{"formula": "molybdenum(110) on top of calcium titanate (100) (orthorhombic perovskite structure)", "xc": "r²SCAN+rVV10 with HSE06 band edges", "Schottky barrier height for electrons [eV]": 0.102}
{"formula": "lanthanum oxyorthosilicate (100) (P2_1/c) with a magnesium sulfide (100) (Fm-3m) overlayer", "xc": "r²SCAN+rVV10", "work of separation W_sep [J/m²]": 0.954, "smallest cross-interface atomic separation [Å]": 2.00, "dipole potential step across the interface [eV]": 1.63}
{"formula": "Sr3Sn2O7(100) (Cmcm) with an aluminum(110) (Fm-3m) overlayer, coincidence cell 2", "xc": "r²SCAN+rVV10", "remark": "this method failed a lab check: work of separation", "work of separation W_sep [J/m²]": 1.06}
{"formula": "cadmium sulfide (10-10) with a zirconium disilicide overlayer", "xc": "r2SCAN meta-GGA", "γ_int [J/m²]": 0.358}
{"formula": "lithium zinc phosphide (110) (F-43m)/barium stannate (100) (Pm-3m) interface, coincidence cell 2", "xc": "r²SCAN+rVV10 with HSE06 band edges", "VBO (LiZnP − BaSnO3) [eV]": 2.85, "CBO (LiZnP − BaSnO3) [eV]": 2.12}
{"formula": "lanthanum scandate (100) (Pnma) covered by niobium(110) (Im-3m)", "xc": "r²SCAN+rVV10 with HSE06 band edges", "remark": "this method failed a lab check: a barrier's change between two metals on one substrate", "Schottky barrier height for electrons [eV]": 1.28, "Schottky barrier height for holes [eV]": 4.56}
{"formula": "InGaAs2(110) with a Ru2Si overlayer", "xc": "r2SCAN meta-GGA", "γ_int [J/m²]": 1.06}
{"formula": "Sc2ZnO4", "sg": "Pnma", "xc": "r2SCAN meta-GGA", "bulk modulus K [GPa]": 124}
{"formula": "amorphous Y0.6Al0.4O1.5/4H-SiC interface", "xc": "r²SCAN with hybrid band edges", "remark": "a learned potential made the glass", "VBO (4H-SiC − Y0.6Al0.4O1.5) [eV]": 2.31}
{"formula": "cadmium telluride (001) with a thulium overlayer", "xc": "r²SCAN with HSE06 band edges", "remark": "this method failed a lab check: a barrier's change between two contacts on one III–V crystal; this method failed a lab check: a barrier's change between two nitrides or other such compounds on Si or Ge; 4f levels left out", "Schottky barrier height for electrons [eV]": -0.0942, "Schottky barrier height for holes [eV]": 1.34}
{"formula": "silver(111) on top of lead tungstate (001) (scheelite structure)", "xc": "r²SCAN+rVV10", "interface spacing [Å]": 2.48}
{"formula": "T2-phase sodium niobate", "xc": "r2SCAN meta-GGA", "net magnetic moment μ [Bohr magnetons per atom]": 0.00}